Simulation summary

The reaction O-H* + Ru(EtCp)2 → O-Ru(EtCp)* + EtCpH (Ru(EtCp)2 = bis(ethylcyclopentadienyl)ruthenium) at a full inhibitor layer of trimethoxy(propyl)silane (bound by Si(nPr)(OMe)3 + H* → SiC5H13O2* + CH4O; 2.5 per nm²), less one molecule per cell, on non-crystalline HfO2 with 6.7 surface OH groups per square nanometer (1.19 nm² surface unit cell) was studied in HSE06-D3(BJ)//r2SCAN+rVV10 (remark: not checked against measurements; a surface atom is drawn up, over an unknown barrier; one patch of a glass that a learned potential made), where its reaction energy to the adsorbed products, relative to the separated reactants equals 1.90 eV.